DFT results

amorphous form of InGaZnO4, O atom (neighbours In at 2.11 Å (which has 5 O), In at 2.12 Å (5 O), In at 2.13 Å (5 O); 2.81 Å from the defect) at an O vacancy (charge 0; the missing O was bonded to 1 In, 1 Ga and 1 Zn; nearest metals Ga at 1.7 Å, Zn at 1.8 Å, In at 2.4 Å, Zn at 3.2 Å and In at 3.4 Å) by HSE06 on r2SCAN geometries (remark: such values missed their lab check; a learned potential made the glass) => C_Q (e²qQ/h) of ¹⁷O 6.28 MHz, quadrupole asymmetry parameter η 0.47